Calculated properties

Q: What does r2SCAN+rVV10 with HSE06 band edges give for trigonal SiO₂(011̄1) contacted by orthorhombic Cu₃Al(100) (remark: this method failed a lab check: a barrier's change between two metals on one substrate)?
A: The Schottky barrier to the conduction band is 3.41 eV and the Schottky barrier to the valence band is 4.46 eV.

Task: estimate the r2SCAN+rVV10 with HSE06 band edges result for cubic RbF(100) contacted by tetragonal MoO₂(100) (remark: this method failed a lab check: a barrier's change between two metals on one substrate).
Answer: Schottky barrier to the conduction band 6.35 eV and Schottky barrier to the valence band 1.39 eV

Task: estimate the r2SCAN with HSE06 band edges result for the Ti₃SiC₂/AlGaAs₂(110) interface (remark: this method failed a lab check: a barrier's change between two contacts on one III–V crystal; this method failed a lab check: a barrier's change between two nitrides or other such compounds on Si or Ge).
Answer: Schottky barrier to the conduction band 0.69 eV and Schottky barrier to the valence band 1.05 eV

Q: What does r2SCAN+rVV10 with HSE06 band edges give for tetragonal Na₂HgO₂(001) contacted by cubic ScSe(100) (remark: this method failed a lab check: a barrier's change between two metals on one substrate)?
A: The Schottky barrier to the conduction band is 1.65 eV and the Schottky barrier to the valence band is 1.14 eV.

Q: What does r2SCAN with HSE06 band edges give for the SrSi/Si(111) interface, with Se segregated at the interface (remark: this method failed its lab check)?
A: The Schottky barrier to the conduction band is 0.72 eV and the Schottky barrier to the valence band is 0.40 eV.

Q: What does r2SCAN with HSE06 band edges give for Yb3Si5 on ZnTe(110) (remark: this method failed a lab check: a barrier's change between two contacts on one III–V crystal; this method failed a lab check: a barrier's change between two nitrides or other such compounds on Si or Ge)?
A: The Schottky barrier to the conduction band is 1.06 eV and the Schottky barrier to the valence band is 0.90 eV.

Q: What does r2SCAN with HSE06 band edges give for the HfGe/InP(100) interface (remark: this method failed its lab check)?
A: The Schottky barrier to the conduction band is 0.26 eV and the Schottky barrier to the valence band is 1.07 eV.

Q: What does r2SCAN+rVV10 with HSE06 band edges give for trigonal Se(101̄0) contacted by hexagonal TaB₂(101̄2) (remark: this method failed a lab check: a barrier's change between two metals on one substrate)?
A: The Schottky barrier to the conduction band is 0.90 eV and the Schottky barrier to the valence band is 0.67 eV.

Q: What does r2SCAN with HSE06 band edges give for the ZrN/Ge(110) interface (remark: this method failed its lab check)?
A: The Schottky barrier to the conduction band is 0.69 eV and the Schottky barrier to the valence band is -0.04 eV.

Task: estimate the r2SCAN with HSE06 band edges result for the Y/AlSb(001) interface (remark: this method failed a lab check: a barrier's change between two contacts on one III–V crystal; this method failed a lab check: a barrier's change between two nitrides or other such compounds on Si or Ge).
Answer: Schottky barrier to the conduction band 0.63 eV and Schottky barrier to the valence band 0.94 eV

Q: What does r2SCAN with HSE06 band edges give for the Co₃B/4H-SiC(0001̄) interface (remark: this method failed its lab check)?
A: The Schottky barrier to the conduction band is 1.18 eV and the Schottky barrier to the valence band is 1.96 eV.

Q: What does r2SCAN with HSE06 band edges give for the Ta₃B₄/SiGe(100) interface (remark: this method failed its lab check)?
A: The Schottky barrier to the conduction band is 0.80 eV and the Schottky barrier to the valence band is 0.23 eV.

Task: estimate the r2SCAN with HSE06 band edges result for the Ni₂Si/Si(100) interface, with W segregated at the interface (remark: this method failed its lab check).
Answer: Schottky barrier to the conduction band 0.55 eV and Schottky barrier to the valence band 0.56 eV

Q: What does r2SCAN+rVV10 with HSE06 band edges give for rhombohedral MgAl₂Se₄(0001) contacted by trigonal Sb₂Te(0001) (remark: this method failed a lab check: a barrier's change between two metals on one substrate)?
A: The Schottky barrier to the conduction band is 1.15 eV and the Schottky barrier to the valence band is 0.81 eV.

Q: What does r2SCAN with HSE06 band edges give for the PtGe/AlGaN₂(0001̄) interface (remark: this method failed its lab check)?
A: The Schottky barrier to the conduction band is 1.99 eV and the Schottky barrier to the valence band is 2.20 eV.

Task: estimate the r2SCAN+rVV10 with HSE06 band edges result for the Bi(0001)–C(110) (diamond structure) interface.
Answer: Schottky barrier to the conduction band 4.12 eV

Task: estimate the r2SCAN+rVV10 with HSE06 band edges result for Fm-3m ZrC(100) on Pm-3m Sr3BiN(100) (remark: this method failed a lab check: a barrier's change between two metals on one substrate).
Answer: Schottky barrier to the conduction band 0.61 eV

Q: What does r2SCAN with HSE06 band edges give for the VNi₃/SiGe(110) interface (remark: this method failed its lab check)?
A: The Schottky barrier to the conduction band is 0.60 eV and the Schottky barrier to the valence band is 0.44 eV.

Task: estimate the r2SCAN with HSE06 band edges result for the ScB₂/α-Ga₂O₃(112̄0) interface (remark: this method failed its lab check).
Answer: Schottky barrier to the conduction band 0.39 eV and Schottky barrier to the valence band 4.24 eV

Task: estimate the r2SCAN with hybrid band edges result for amorphous Ca0.9Zn0.1O1 on Si (remark: a learned potential made the glass; this method failed its lab check).
Answer: Ec(Ca₀.₉Zn₀.₁O₁) - Ec(Si) 0.999 eV and Ev(Si) - Ev(Ca₀.₉Zn₀.₁O₁) 2.68 eV

Q: What does r2SCAN+rVV10 with HSE06 band edges give for the Re(0001)–Nb₂O₅(111) (B-type pentoxide type) interface?
A: The Schottky barrier to the conduction band is 0.60 eV.

Q: What does r2SCAN with HSE06 band edges give for the TiSb₂/6H-SiC(0001) interface (remark: this method failed its lab check)?
A: The Schottky barrier to the conduction band is 0.83 eV and the Schottky barrier to the valence band is 2.08 eV.

Task: estimate the r2SCAN+rVV10 with HSE06 band edges result for orthorhombic MgGeN₂(010) contacted by orthorhombic Ni₂Ge(001) (remark: this method failed a lab check: a barrier's change between two metals on one substrate).
Answer: Schottky barrier to the conduction band 1.87 eV and Schottky barrier to the valence band 2.30 eV

Q: What does r2SCAN with HSE06 band edges give for the Ta₅B₆/GaSb(110) interface (remark: this method failed its lab check)?
A: The Schottky barrier to the conduction band is 0.14 eV and the Schottky barrier to the valence band is 0.40 eV.

Task: estimate the r2SCAN+rVV10 with HSE06 band edges result for cubic SrTe(100) contacted by hexagonal TaB₂(101̄2) (remark: this method failed a lab check: a barrier's change between two metals on one substrate).
Answer: Schottky barrier to the conduction band 0.59 eV and Schottky barrier to the valence band 1.61 eV

Q: What does r2SCAN+rVV10 with HSE06 band edges give for tetragonal AgInTe₂(001) contacted by cubic TaN(100) (remark: this method failed a lab check: a barrier's change between two metals on one substrate)?
A: The Schottky barrier to the conduction band is 0.74 eV and the Schottky barrier to the valence band is 0.05 eV.

Q: What does r2SCAN with HSE06 band edges give for ScPt on GaN(10-10) (remark: this method failed its lab check)?
A: The Schottky barrier to the conduction band is 1.08 eV and the Schottky barrier to the valence band is 2.07 eV.

Task: estimate the r2SCAN with HSE06 band edges result for the CoGa/AlGaN₂(0001) interface (remark: this method failed its lab check).
Answer: Schottky barrier to the conduction band 2.11 eV and Schottky barrier to the valence band 2.08 eV

Task: estimate the r2SCAN+rVV10 with HSE06 band edges result for the Bi(0001)–CaF₂(110) (fluorite type) interface.
Answer: Schottky barrier to the conduction band 5.11 eV

Task: estimate the HSE06 result for Al substituting for Si at the WSi₂(110)/Si(001) interface (sheet concentration of 1.12×10¹⁴ atoms/cm²) (remark: an idealized interface; the same calculation in r2SCAN failed its lab check).
Answer: electron Schottky barrier height 0.75 eV and p-type SBH 0.40 eV

Task: estimate the r2SCAN with HSE06 band edges result for the Hf₂Au/Ga₂AsP(001) interface (remark: this method failed its lab check).
Answer: Schottky barrier to the conduction band 0.68 eV and Schottky barrier to the valence band 1.13 eV

Task: estimate the r2SCAN+rVV10 with HSE06 band edges result for monolayer MoS2 on Cu(110) (remark: this method failed a lab check: a barrier's change between two contacts, against spectra).
Answer: Schottky barrier to the conduction band 0.491 eV and Schottky barrier to the valence band 1.587 eV